Crystal & Symmetry & Theory & Remark & Highest phonon wavenumber at q = 0 (without LO–TO splitting) [1/cm] \\
\hline
tetragonal ordered HgSe0.8Te0.2 & I-4m2 & MACE-MPA-0 (machine-learned potential) & without LO-TO splitting & 153 \\
orthorhombic Cd2HgSTe2 & Imm2 & PET-MAD-S 1.6+D3(BJ) (machine-learned potential) & without LO-TO splitting & 236 \\